r2SCAN meta-GGA predicts that anti-K2NiF4-type Ca<sub>4</sub>Bi<sub>2</sub>O (+1.5% (100) biaxial strain) has an electron effective mass of 0.24 m_e. HSE06@PBE gives orthorhombic InAlPAs in Pmm2 (+1.5% uniaxial strain parallel to [001]) a calculated lowest direct bandgap of 1.754 eV. DFT (PBEsol) gives WTi2 in P-1 a calculated band gap of 0.00 eV. DFT-LDA predicts that rhombohedral C<sub>4</sub>F<sub>6</sub> in R-3m (at a pressure of 1.5 GPa) has a V/N of 10.8 A^3/atom. r²SCAN+rVV10 gives CGa4Cl6O in R3m a V/N of 24.8 A^3/atom. HSE06 hybrid DFT predicts that orthorhombic LiCa<sub>5</sub>Hg<sub>5</sub>Sn in Imm2 (using the LiCa<sub>5</sub>Zn<sub>5</sub>Sn cell parameters) has a calculated band gap of 0.00 eV. PET-OMat-S (machine-learned potential) gives hexagonal Ti<sub>4</sub>PbSiN<sub>2</sub> in P-6m2 a bulk modulus K of 148 GPa. BEEF-vdW gives Mg4RuAg3 in P4/mmm a formation energy per atom of -0.13 eV per atom. r2SCAN meta-GGA predicts that Ti2BiSb3 in Fmm2 (+1% biaxial strain in the (001) plane) has a calculated band gap of 0.00 eV. DFT (PBEsol) predicts that Zr2Ti2S7Se in Cm has a V/N of 21.0 A^3/atom. r2SCAN meta-GGA gives trigonal CdZrF<sub>6</sub> in P-31c (-0.5% (0001) biaxial strain) a V/N of 15.7 A^3/atom. r2SCAN meta-GGA predicts that trigonal Pd<sub>7</sub>Ge<sub>2</sub>Si<sub>2</sub> in P3m1 has a density of 8.938 g/cm3, an average nearest-neighbor distance of 2.460 Å, a unit-cell parameter a of 3.972 Å, a c lattice constant of 12.87 Å and a mean distance between the Pd site and its first-shell neighbors of 2.834 Å.